Simulation summary

Formula & Case & Method & Remark & Transition level above valence band of orthorhombic HfO2 (0/-1) [eV] & Transition level above valence band of orthorhombic HfO2 (-1/-2) [eV] \\
\hline
interstitial O near the interface of orthorhombic HfO2(100) on amorphous SiO2 & 6.2 Å into the amorphous SiO2 from interface 2, bonded to 2 Si at charge 0, bonded to 2 Si at charge -2 & TASK & one site in one model; a metastable level in HSE06; the defect moves or rebonds away from this site; its depth differs with its charge; the same calculation in HSE06 missed its lab check & 2.14 & 1.70 \\